Simulation summary

- shorted MIM structure with cobalt-terminated CoAl(001) plates and a (001)-oriented P4mm PbTiO3 insulator, 17 cation layers, TiO2-terminated, CsCl-type CoAl strained to match the film, abrupt interfaces, single domain, layers numbered from the interface the polarization points away from: r²SCAN+rVV10 (remark: not checked against measurements) average Bader charge of the cations in cation plane 13 2.30 e, average Bader charge of the cations in cation plane 14 1.43 e, average Bader charge of the cations in cation plane 15 2.30 e, average Bader charge of the cations in cation plane 16 1.43 e, average Bader charge of the cations in cation plane 17 1.98 e